Calculated properties

Calculations on tetragonal CrW3Cu4Al4 in I4mm with r2SCAN meta-GGA yield an average DOS within approximately ±0.4 eV of the Fermi level of 0.391 states/eV per atom, a maximum phonon frequency at Γ (simulation cell) of 324.6 cm^-1 and a mixing energy relative to CrCuAl and WCuAl in the P4/nmm structure of 9.533 meV atom⁻¹.
With r2SCAN meta-GGA, we obtain for cubic In4Au4BiSb3 in P-43m (remark: doubtful) an average DOS within approximately ±0.4 eV of the Fermi level of 0.518 states/eV per atom.